Q: What does r²SCAN+rVV10 give for a film of Ta (110) on rhombohedral Al2O3 (01-12), lattice match 2 (remark: this method failed a lab check: work of separation)?
A: The work of separation per unit area is 2.02 J/m^2.

Task: estimate the HSE06+SOC result for the AlSb/InxAl1−xSb (x = 0.375) interface, coherently strained to (001)-oriented In0.3125Ga0.6875Sb.
Answer: conduction band discontinuity ΔEc (positive if higher in In0.375Al0.625Sb) 0.0278 eV, valence band discontinuity ΔEv (positive if higher in AlSb) -0.179 eV, computed band gap of AlSb 1.41 eV and computed band gap of In0.375Al0.625Sb 1.26 eV

Q: What does r²SCAN+rVV10 with HSE06 band edges give for the AuSn (10-11)/PbSe (100) interface (remark: this method failed a lab check: a barrier's change between two metals on one substrate)?
A: The hole Schottky barrier is 0.421 eV.

Q: What does r²SCAN+rVV10 with HSE06 band edges give for P-4m2 Ga2AsP(001) [zincblende (100)] on P4/nmm SrTiN2(001)?
A: The valence band discontinuity ΔEv (positive if higher in Ga2AsP) is 0.902 eV and the conduction band discontinuity ΔEc (positive if higher in Ga2AsP) is 0.744 eV.

Task: estimate the r2SCAN meta-GGA result for orthorhombic B1 Rh2 [Pnma, #62].
Answer: G-modulus 58 GPa and modulus of elasticity in tension 160 GPa

Q: What does r²SCAN+rVV10 with HSE06 band edges give for BaO2 (001)/BiCuS2 (001)?
A: The valence band discontinuity ΔEv (positive if higher in BaO2) is 0.217 eV and the conduction band discontinuity ΔEc (positive if higher in BaO2) is 2.87 eV.

Task: estimate the r²SCAN+rVV10 result for two-layer ZrNbS4.
Answer: normal interface stiffness (Knn) 71.0 GPa/nm, shear stiffness Ks 21.0 GPa/nm and interlayer gap between outermost atomic planes 2.90 Å

Task: estimate the r²SCAN+rVV10 result for Ir(111) on K-ended KMgF3(001) (cubic perovskite structure).
Answer: interface distance d_int 3.25 Å